Calculated properties

1. NiIn2GaO6 in Amm2: r²SCAN+U magnetization M 0.0 μB/atom